First-principles data

formula  space group  theory  remark  energy of formation [eV/atom]  lab value
AlB3N2P2  P3m1  DFT-LDA  -  -0.35  -
CaTi4O8  R-3m  DFT (PBEsol)  -  -3.09  -
Y4Mn3ZnO12  P-1  PBE+U  -  -2.99  -
Fe3Au  Pm-3m  DFT-LDA  -  0.18  -
L12 Pt3Zn  -  DFT (PBEsol)  -  -0.32  -
In3Sn2  C2/m  DFT (PBE)  -  0.03  -
PdN6H12O4  C2/m  revTPSS  doubtful: it includes the strain energy of another functional's geometry  -0.19  -
SnWS2Se2  P2/m  PET-OMat-S (machine-learned potential)  doubtful: it includes the strain energy of another functional's geometry  -0.32  -
SrCa2Zr2Nb2O12  R-3m  SevenNet-0+D3(BJ) (machine-learned potential)  -  -2.99  -
PbSi5N8  R-3m  MACE-MPA-0+D3(BJ) (machine-learned potential)  -  -0.60  -
Pb5HgS6  P-6m2  DFT (PBEsol)  -  -0.38  -
cadmium metastannate (CdSnO3)  R3c  DFT (PBE)  doubtful: it includes the strain energy of another functional's geometry  -1.38  -
Al3P2As  P3m1  MS2  -  -0.71  -
zirconium germanate (ZrGeO4)  P-4m2  DFT (PBE)  doubtful: it includes the strain energy of another functional's geometry  -2.27  -
NbO2  I41/a  MACE-MPA-0 (machine-learned potential)  -  -2.61  NbO2 (deformed rutile, I41/a): formation enthalpy = -190.4 kcal/mol (298.15 K, third-law analysis of data at 1673-1823 K, H2 reduction equilibrium)
Al6P3As2Sb  Cm  DFT (PBEsol)  doubtful: it relaxed to a cell whose proportions differ from the given one's by over 8%  -0.42  -
GaIn2NAs2  I-4m2  PET-MAD-S 1.6+D3(BJ) (machine-learned potential)  -  -0.19  -
PtCo2NiSi4  Pm  DFT (PBE)  doubtful: it includes the strain energy of another functional's geometry  -0.55  -
TiWAgCu2  I4mm  DFT-LDA  doubtful: it includes the strain energy of another functional's geometry  0.21  -
Al2B3N3P2  Cm  DFT (PBE)  -  -0.56  -
HfVTiN3  P3m1  DFT (PBE)  doubtful: it includes the strain energy of another functional's geometry  -1.64  -
NaLiFe2As2  P4mm  MACE-MPA-0 (machine-learned potential)  -  -0.34  -
YIn2GaN4  I4/mmm  DFT (PBEsol)  -  -0.40  -
Cu3Ag3Sn2  P4mm  DFT (PBE)  -  0.08  -
Na2NiO2F  P-3m1  PBE+U  -  -1.85  -
Co2AuNiAs2  P-62m  r2SCAN meta-GGA  doubtful: it includes the strain energy of another functional's geometry  0.26  -
Li4BiH4  I4/m  PET-OMat-S (machine-learned potential)  doubtful: it relaxed to a cell whose proportions differ from the given one's by over 8%  -0.17  -
CGe2Si7  R3m  LAK  doubtful: it includes the strain energy of another functional's geometry  0.25  -
YSc2GaN4  R3m  DFT (PBE)  -  -1.33  -
AgCuSn2  P-3m1  DFT (PBE)  doubtful: it includes the strain energy of another functional's geometry  0.02  -
EuB2Se4  R-3  PBE+U  -  -0.90  -
MoSn4S10  P-3m1  vdW-DF-cx  -  -0.65  -